Calculated properties

Task: estimate the PBEsol result for trigonal ordered In0.5Ga0.5N in P3m1, No. 156 (uniaxially strained by -0.5% along [0001]).
Answer: a-axis length 3.356 Å, c-axis length 10.93 Å, mass density 6.622 g/cm³, mean nearest-neighbor separation 2.007 Å, d_min(N–first shell) 1.924 Å and longest N–neighbour distance in the first coordination sphere 2.164 Å

Q: What does PBE give for rhombohedral Ba2HgB2O6 in R-3m, No. 166 (remark: doubtful)?
A: The reciprocal of the direction-averaged inverse hole effective mass is 1.451 m0.

Task: estimate the LDA result for a sheet of ZnFePBr (remark: not the ground state).
Answer: density of states N(E) averaged over approximately E_F ± 0.2 eV 0.497 states/eV per atom, spin polarization near E_F -55.60 % and largest atomic spin magnetic moment 2.695 μB

Task: estimate the PET-OMat-S+D3(BJ) (machine-learned potential) result for rhombohedral ScSb3Se3Te3 in R3m, No. 160.
Answer: Hill-averaged shear modulus G_H 21.64 GPa and VRH Young's modulus 54.85 GPa